First-principles data

Q: What does DFT (r2SCAN) give for PdIrO₄ (space group P2/m, #10)?
A: The bulk modulus K is 200 GPa.

Task: estimate the DFT (r2SCAN) result for ScZr₉Al₂ (space group P4/mmm, #123).
Answer: bulk modulus K 94 GPa

Task: estimate the DFT (r2SCAN) result for gallium orthophosphate (GaPO₄) (space group C222₁, #20).
Answer: calculated density 3.27 g/cm3, decomposition energy (negative if stable) 8 meV per atom and cohesive energy per atom 5.24 eV/atom
As measured, it has a density of 3.26 g/cm³ (orthorhombic (pseudotetragonal), metastable modification, X-ray density).

Task: estimate the DFT (r2SCAN) result for AgRh₂S₄ (space group Fd-3m, #227).
Answer: first-step mass loss due to S release 3.6 %

Task: estimate the DFT (r2SCAN) result for TlGaSe2 (space group I4/mcm).
Answer: magnetization M 0.00 μB per atom

Q: What does PBE0 give for Li₈Fe₄O₁₁ (space group P1, #1)?
A: The E_f is -1.83 eV/atom.

Q: What does DFT (r2SCAN) give for Sc₆Ga₂O (space group Fm-3m, #225)?
A: The average volume per atom is 18.6 Å^3/atom.

Q: What does DFT (r2SCAN) give for La₂Co₂O₃Se₂ (space group I4/mmm, #139)?
A: The calculated density is 6.54 g/cm3, the decomposition energy (negative if stable) is 43 meV per atom and the cohesive energy per atom is 5.61 eV/atom.

Q: What does r²SCAN+DMFT at 600 K give for LaCu₇O₁₂ (space group Im-3, #204)?
A: The magnetic-ion character at the poorer band edge in DMFT, set to 0 if gapless or if a wide band determines the gap is 0.00 %.

Task: estimate the r²SCAN+U+rVV10 result for kusachiite (copper bismuthate).
Answer: magnetization M 0.00 μB per atom

Q: What does DFT (r2SCAN) give for V₃B₂ (201) (space group P4/mbm, #127)?
A: The vacuum work function is 4.52 eV.

Task: estimate the HSEsol result for Cu₂ZnSnTeSe₃ (space group Cm, #8).
Answer: calculated lowest direct bandgap 0.57 eV, calculated SOC-corrected band gap 0.48 eV, calculated density 5.88 g/cm3 and decomposition energy (negative if stable) 18 meV per atom

Task: estimate the the RPA on formation and cohesion (on r²SCAN's orbitals) result for cubic potassium aluminate.
Answer: E_f (RPA) -2.79 eV/atom
In experiments on KAlO2 (Pbca), the formation enthalpy is -2.956 eV/atom (298 K).

Task: estimate the r²SCAN+rVV10 result for ordered K₀.₂₅Na₀.₇₅AlSiO₄ (space group P2₁, #4).
Answer: shear modulus μ 43 GPa and Young's modulus (Y) 102 GPa
In the lab, K0.25Na0.75AlSiO4 (nepheline, hexagonal, P63) shows a shear modulus of 33.2 GPa (298 K, Hill average of single-crystal stiffnesses, ultrasonic pulse).

Q: What does DD-r²SCANH with spin-orbit coupling give for Mg₆Ge₂Si (space group Immm, #71)?
A: The calculated VBM–CBM gap is 0.63 eV.

Task: estimate the DFT (r2SCAN) result for InV2O6 (space group P-1).
Answer: calculated density 5.05 g/cm3, decomposition energy (negative if stable) 37 meV per atom and cohesive energy per atom 5.56 eV/atom

Task: estimate the r²SCANh result for Cu₃SiO₄ (space group P4/n, #85).
Answer: average volume per atom 11.8 Å^3/atom

Task: estimate the DFT (r2SCAN) result for ε-dititanium nitride (110).
Answer: specific surface energy 2.52 J m⁻²

Task: estimate the DFT (r2SCAN) result for Mg₁₅Si (space group P-6m2, #187).
Answer: calculated density 1.87 g/cm3, decomposition energy (negative if stable) 68 meV per atom, cohesive energy per atom 1.87 eV/atom and DOS(EF) 0.42 per eV per atom

Task: estimate the DFT (r2SCAN) result for chalcopyrite LISe (space group I-42d, #122).
Answer: magnetization M 0.00 μB per atom

Task: estimate the hybrid DFT (HSE06) result for CaV3O8 (space group C2/m) (remark: the magnetic order is undecided).
Answer: maximum atomic magnetic moment μ_max 0.77 μB, magnetic polarization J 0.07 T and FM stabilisation energy against the most favourable competing order 0.0 meV per magnetic atom

Q: What does r²SCAN+rVV10 give for the (100) surface of ZnAl2Se2S2 (space group C2)?
A: The ionization energy is 6.26 eV.

Task: estimate the DFT (r2SCAN) result for Ag₂HgSnTeSe₃ (space group Cm, #8).
Answer: calculated density 6.33 g/cm3, decomposition energy (negative if stable) 12 meV per atom, cohesive energy per atom 2.67 eV/atom and DOS(EF) 0.01 per eV per atom

Task: estimate the DFT (r2SCAN) result for calcium hexafluorotitanate (CaTiF₆) (space group Fm-3m, #225).
Answer: calculated VBM–CBM gap 5.39 eV